DFT results

Tersoff (force field) predicts that ZnO (space group F-43m) (-1.2% uniaxial strain along [001]) has a softest optical mode frequency at q = 0 (negative if unstable) of 613.6 1/cm.